{"compound": "amorphous SiO2 with 4.1 OH per nm²", "system": "reaction O-H* + MoCp2H2 → O-MoH(C5H5)2* + H2 (MoCp2H2 = bis(cyclopentadienyl)dihydridomolybdenum), 1.45 nm² cell, gas at 10 Pa", "method": "transition-state theory on ωB97M-V//r2SCAN+rVV10", "remark": "not checked against measurements; one patch of a glass that a learned potential made; the reference surface relaxed to a lower form; the slab has a lower form; the surface rearranged as it relaxed", "log10 k_des (k_des in s⁻¹) for the gaseous product at 250 °C": 12.4}